Task: estimate the HSE06 hybrid DFT result for ZnAc2O4 (I4/mmm).
Answer: average volume per atom 15 Å³ per atom

Task: estimate the DFT-LDA result for a neutral Mg-on-Au antisite in Mg2AuGaSe4 (I-42m) (32-atom cell).
Answer: calculated largest energy gap near the Fermi level 0.715 eV and calculated ε(lowest unoccupied) − ε(highest occupied) 0.000 eV